Simulation summary

BaNiZnAl2 (I4mm) was studied in PBEsol (remark: without LO-TO splitting), where its ω_max(Γ) equals 270 cm^-1. Within LDA, TiMnRhGe (F-43m, no. 216) (remark: without LO-TO splitting) is found to have an ω_max(Γ) of 265 cm^-1. Within PBEsol, MgHg2ZnTe4 (P3m1, no. 156) (+3.38% shear strain between [11-20] and [0001]) (remark: without LO-TO splitting) is found to have an ω_max(Γ) of 260 cm^-1. Within HSE06, Sc2NiPd (P4/mmm, no. 123) (remark: doubtful: differences from other cells or methods may come from unequal k-meshes, smearings or other settings; without LO-TO splitting) is found to have an ω_max(Γ) of 275 cm^-1. Within PBEsol, Ba2IrZnO6 (Fm-3m, no. 225) (-1% biaxial strain in the (001) plane) (remark: not the ground state; without LO-TO splitting) is found to have an ω_max(Γ) of 739 cm^-1. VCu (Pm-3m, no. 221) was studied in PBEsol (remark: without LO-TO splitting), where its ω_max(Γ) equals 193 cm^-1. MgLaNi2Bi2 (P-3m1, no. 164) was studied in PET-OMat-S (machine-learned potential) (remark: without LO-TO splitting), where its ω_max(Γ) equals 221 cm^-1. Within PBEsol, Ta2NbMo3 (R-3m, no. 166) (remark: without LO-TO splitting) is found to have an ω_max(Γ) of 377 cm^-1. TaNb3C2P2 (P3m1, no. 156) was studied in PBEsol (remark: without LO-TO splitting), where its ω_max(Γ) equals 636 cm^-1. Al6Si5 (R-3c, no. 167) (-2.4% biaxial strain in the (0001) plane) was studied in PBEsol (remark: without LO-TO splitting), where its ω_max(Γ) equals 454 cm^-1. Sc3AsS2Se4 (Cm, no. 8) (+2.25% uniaxial strain along [010]) was studied in rVV10 (remark: without LO-TO splitting), where its ω_max(Γ) equals 301 cm^-1. Within r²SCAN, Ta4AlW5 (P4/mmm, no. 123) (remark: without LO-TO splitting) is found to have an ω_max(Γ) of 350 cm^-1.